2H-MoS2, Ta–O complex (Ta_Mo–O_S), 2H polytype, at the measured lattice, charge -1, Cs symmetry, local vibrational mode: the 2nd highest of 3 by r²SCAN (remark: may lie within the host's longitudinal optical band) -> harmonic wavenumber 495 cm-1
alpha-quartz SiO2 in P3_221, #154, Pd hopping between interstitial positions, path: the lowest for long-range travel along one line, charge 0 by HSE (remark: not checked against measurements) -> migration barrier 0.02 eV